First-principles data

Formula; Space group; Case; Functional; Remark; Result
tetragonal NaInGeO4; I-4; -; SCAN+rVV10; -; volume 15.7 Å³ per atom
orthorhombic MgZn6O7; Imm2; -; GGA-PBEsol; -; elastic Debye temperature 406.4 K
tetragonal TbRu2B2; I4/mmm; -; MACE-MPA-0 (machine-learned potential); -; formation energy -0.49 eV per atom
trigonal Ta2Nb2CN; P-3m1; keeping the Ta2Mo2CN lattice; HSE; -; density of states within about 0.2 eV of the Fermi level 0.289 states/eV per atom
monoclinic PbBe3TeSSe2; Cm; -; r²SCAN; -; volume 21.7 Å³ per atom
rhombohedral Zr2GaN; R-3m; -; GGA-PBEsol; -; "elastic constant C13 108.1 GPa; elastic constant C33 233.6 GPa; elastic constant C44 92.38 GPa; Drude plasma energy (mean over directions) 4.093 eV; Drude plasma energy (in the basal plane) 4.130 eV; Drude plasma energy (along c) 4.019 eV"
Hf2InAl; I-4m2; -; r²SCAN; -; resistivity at 300 K 27.5 μΩ cm
Li4SSe; R-3m; -; r²SCAN; -; hole mass (harmonic mean over directions) 0.679 m_e
Cu2GaAlS4; I-42m; -; N12-SX; -; calculated band gap 2.27 eV
cubic Zr3In; Pm-3n; -; PET-OMAD-S (machine-learned potential); -; "longitudinal speed of sound in a polycrystal 4.276 km/s; transverse speed of sound in a polycrystal 2.054 km/s; elastic Debye temperature 246.7 K"
half-Heusler NbIrSn; -; -; PBEsol+DMFT; -; "largest lasting moment of a d shell in the paramagnet 0.000 μB; largest instantaneous moment of a d shell 1.708 μB"
Y2Pt2Sn; Immm; -; AM05; -; formation energy -1.07 eV per atom
Sr2ScIn3O8; Cm; -; HSE; doubtful: it includes the strain energy of another functional's geometry; energy of mixing from SrSc2O4 and SrIn2O4 in the Cmcm structure 8.001 meV/atom
orthorhombic W3Zn2CdAl6; Fmmm; -; optB88-vdW; -; "density of states within about 0.4 eV of the Fermi level 0.137 states/eV per atom; energy of mixing from WZnAl2 and WCdAl2 in the I4/mmm structure 11.91 meV/atom"
tetragonal Fe4Pd5; I4/mmm; -; HSE; doubtful: it relaxed to a cell whose proportions differ from the given one's by over 8%; "density of states within about 0.2 eV of the Fermi level 0.275 states/eV per atom; spin polarisation near the Fermi level -21.95 %; largest spin moment on one atom 3.584 μB"
delafossite copper aluminum oxide; R-3m; uniaxial [0001] strain of -1%; HSE; -; calculated band gap 3.60 eV
wolframite-type scandium tantalate; P2/c; uniaxial [100] strain of -2%; HSE; -; calculated band gap 5.72 eV
cubic Hf2RhZn; Fm-3m; -; PET-OMAD-S (machine-learned potential); -; volume 17.3 Å³ per atom
ZrSnO4; Cmmm; -; HSE; -; calculated smallest direct gap 3.894 eV
3R-tungsten disulfide; R3m; (0001)-plane biaxial strain: +1.5%; GFN1-xTB (tight binding); doubtful: it relaxed to a cell whose proportions differ from the given one's by over 8%; "energy relative to the unstrained cell 5.598 meV/atom; mean in-plane stress, positive in tension 3.431 GPa"
tetragonal cupric oxide; P42/mmc; -; LDA+U; -; calculated band gap 0.00 eV
monoclinic YSc2In3Te6; C2/m; -; r²SCAN; -; volume 32.0 Å³ per atom
orthorhombic TiRuAl4; Amm2; -; r²SCAN; -; resistivity at 300 K 19.3 μΩ cm
chalcopyrite CdGeP2; I-42d; -1.5% uniaxial strain along [001]; optB88-vdW; without LO-TO splitting; highest zone-center phonon frequency 357 cm⁻¹